compound; space group; system; functional; result
HfWRuC; No. 187; -; r2SCAN; "unit cell dimension a 3.053 Å; length of lattice vector c 13.66 Å"
PdAuSn4; P4/mmm; In substituting for Sn, 1 in 16; r2SCAN; "unit cell dimension a 4.643 Å; length of lattice vector c 6.648 Å; average of the 10 shortest interatomic distances from the doping site 3.107 Å; atomic volume change ΔΩ/Ω0 -0.423 %"
V4AuC2S; No. 187; point defect Fe_V (site 2 of 2), 1 out of 16; r2SCAN; "unit cell dimension a 3.033 Å; length of lattice vector c 11.78 Å; average of the 3 shortest interatomic distances from the doping site 1.908 Å; atomic volume change ΔΩ/Ω0 -0.630 %"
Zr2TiGa2; No. 12; point defect Mo_Ti, 1 out of 7; r2SCAN; "unit cell dimension a 6.978 Å; cell length b 8.378 Å; length of lattice vector c 3.881 Å; average of the 4 shortest interatomic distances from the doping site 2.564 Å; atomic volume change ΔΩ/Ω0 -0.580 %"
Ta3W5; No. 229; point defect Nb_Ta, 1 out of 12; r2SCAN; "unit cell dimension a 6.419 Å; average of the 8 shortest interatomic distances from the doping site 2.777 Å; atomic volume change ΔΩ/Ω0 0.018 %"
AlB2N2P; No. 156; point defect C_P (3-fold site), 25% C doping; r2SCAN+rVV10; "unit cell dimension a 2.651 Å; length of lattice vector c 19.67 Å; average of the 3 shortest interatomic distances from the doping site 1.532 Å; atomic volume change ΔΩ/Ω0 -3.814 %"
Ta7Mo; Im-3m; -; r2SCAN; unit cell dimension a 6.575 Å
ordered In0.5Al0.5S; No. 46; -; r2SCAN; "unit cell dimension a 6.867 Å; cell length b 9.142 Å; length of lattice vector c 6.107 Å"
ordered Sn0.25Si0.25Ge0.5; No. 1; point defect As_Ge (site 8 of 8), 1 out of 16; r2SCAN; "unit cell dimension a 4.139 Å; cell length b 7.203 Å; length of lattice vector c 13.59 Å; average of the 4 shortest interatomic distances from the doping site 2.618 Å; atomic volume change ΔΩ/Ω0 0.877 %"
RbTe; No. 55; point defect Ba_Rb, 1 out of 16; r2SCAN; "unit cell dimension a 5.926 Å; cell length b 11.22 Å; length of lattice vector c 4.828 Å; average of the 11 shortest interatomic distances from the doping site 3.753 Å; atomic volume change ΔΩ/Ω0 -0.406 %"
Ta2CrB6; No. 191; point defect Al_B (site 1 of 2), 1 out of 24; r2SCAN; "unit cell dimension a 3.110 Å; length of lattice vector c 9.701 Å; average of the 3 shortest interatomic distances from the doping site 1.946 Å; atomic volume change ΔΩ/Ω0 3.161 %"
KAsS3; No. 1; point defect Se_S (2-fold site), 1 out of 18; HSE06; "unit cell dimension a 4.635 Å; cell length b 7.935 Å; length of lattice vector c 7.814 Å; mean shortest interatomic distance from the doping site 2.184 Å; atomic volume change ΔΩ/Ω0 0.766 %"